When NaRu2P2 [I4/mmm] is calculated with r²SCAN, the ruthenium 4d occupation number per atom is 7.5, the EF-referenced center of mass of the occupied Ru 4d partial DOS is -2.97 eV, the phosphorus 3p occupation number per atom is 3.4 and the EF-referenced center of mass of the occupied P 3p partial DOS is -4.96 eV.

We ran r²SCAN on Ca₂NbO₆Sc [P2₁/c, monoclinic] and found that its effective hole mass along a direction tilted 17° from the normal to the a–b plane is 3.6 mₑ, its hole band mass in a direction inclined at 17° to [100] is 5.3 mₑ and its hole mass along the b-axis is 7.8 mₑ.

When BaBeF₄ [Pnma, orthorhombic] is calculated with r²SCAN, the mean Bader atomic volume of barium is 22.9 Å3, the mean Bader atomic volume of beryllium is 1.3 Å3 and the mean Bader atomic volume of fluorine is 14.5 Å3.

We ran r²SCAN on CaAu2Al3 [C2/m] and found that its reflectance (λ = 450 nm) is 52 %, its reflectance (λ = 550 nm) is 56 %, its reflectance (λ = 633 nm) is 63 % and its reflectance (λ = 650 nm) is 65 %.